Computed values

film of cubic CdS(110) on orthorhombic ScAlO3(001), fit 2 / r²SCAN+rVV10 / separation work: 0.792 J/m² / shortest interatomic distance across the interface: 2.20 angstrom / dipole potential step across the interface: 0.240 eV
B2F4 [P21/c] / r²SCAN+rVV10 (remark: relaxed again to a b axis 12% shorter than its try's) / adhesion energy per unit area on Ag(001) calculated with r2SCAN+rVV10: 0.17 J/m² / interfacial energy γ with the silver (001) surface calculated using r2SCAN+rVV10: 1.27 J/m² / W_ad/W_coh with Ag(001) (r²SCAN+rVV10): 0.07
tetragonal MoSi2(001)/rhombohedral GaF3(11-20), fit 2 / r²SCAN+rVV10 with HSE06 band edges (remark: this method failed a lab check: a barrier's change between two metals on one substrate) / φ_Bn: 1.38 eV / φ_Bp: 6.38 eV
cubic Sc2O3(100) with a cubic KCl(100) overlayer / r²SCAN+rVV10 with HSE06 band edges / VBO (KCl − Sc2O3): -0.748 eV / CBO (KCl − Sc2O3): 0.160 eV
orthorhombic HfSi(001)/cubic C(110), fit 2 / r²SCAN+rVV10 with HSE06 band edges (remark: this method failed a lab check: a barrier's change between two metals on one substrate) / φ_Bn: 4.04 eV / φ_Bp: 1.27 eV
Ti2GaN MAX phase, partner: Zn(0001) / GGA-PBEsol / W_ad on Zn(0001) (PBEsol): 3.01 J/m² / wetting ratio W_ad/2γ with Zn(0001) (PBEsol): 3.11
RuC3O3Br2 [C2/m] / r²SCAN+rVV10 / calculated electronic band gap: 2.57 eV
film of orthorhombic Y4C5(010) on cubic SrS(100) / r²SCAN+rVV10 / shortest interatomic distance across the interface: 2.61 angstrom / dipole potential step across the interface: 0.0774 eV
cubic BAs(110) with a rhombohedral Ba2NF(10-14) overlayer / r²SCAN+rVV10 with HSE06 band edges / VBO (Ba2NF − BAs): 0.283 eV / CBO (Ba2NF − BAs): 0.367 eV
film of tetragonal WSi2(110) on cubic SiGe(110), fit 2 / r²SCAN+rVV10 (remark: this method failed a lab check: work of separation) / separation work: 2.45 J/m²
film of orthorhombic Cu3Sn(021) on SiC(110) (F-43m) / r²SCAN+rVV10 (remark: this method failed a lab check: work of separation) / separation work: 2.32 J/m²
a-Si0.6Zr0.4O1.22N0.52 on top of 4H-SiC / dielectric-dependent PBE0 (remark: a learned potential made the glass) / calculated gate dielectric bandgap: 5.31 eV